Simulation summary

CaCu<sub>2</sub>Sn<sub>2</sub> [I4/mmm]; LDA (remark: doubtful: it includes the strain energy of another functional's geometry); energy per atom referenced to the C2/m structure 50.81 meV/atom
SbSe2 [C2/m], started as C2; r2SCAN+rVV10 (remark: doubtful: it includes the strain energy of another functional's geometry); energy per atom referenced to the C2/m structure 0.49 meV/atom
AsSb [P6<sub>3</sub>/mmc]; LDA (remark: doubtful: it includes the strain energy of another functional's geometry); energy per atom referenced to the C2/m structure 113.9 meV/atom
carbon (C) [Fd-3m]; GFN1-xTB (tight binding); energy per atom referenced to the C2/m structure -185.8 meV/atom
scandium oxide (Sc<sub>2</sub>O<sub>3</sub>) [R-3]; MACE-MPA-0+D3(BJ) (machine-learned potential); energy per atom referenced to the C2/m structure 24.06 meV/atom